Calculated properties

DFT (PBEsol) run on Mg4Cl5F3 in P-43m finished: mean electron effective mass = 0.36 electron masses
DFT-LDA run on Si2GeN4 in P21/m (remark: doubtful) finished: mean electron effective mass = 0.50 electron masses
DFT (PBEsol) run on Al4PSb3 in Pmm2, +1% (001) biaxial strain finished: mean electron effective mass = 0.20 electron masses
DFT (PBEsol) run on Mg2SSe in Cm finished: mean electron effective mass = 0.22 electron masses
WC run on hexagonal LaCl3 (remark: doubtful) finished: mean electron effective mass = 8.18 electron masses
DFT (PBEsol) run on matlockite PbFCl, at 2 GPa finished: mean electron effective mass = 0.40 electron masses
DFT (r2SCAN) run on PbBi2HfO6 in R32, at 6 GPa finished: mean electron effective mass = 2.23 electron masses
DFT (PBE) run on Ga2AlP2Sb in I-4m2 finished: mean electron effective mass = 0.08 electron masses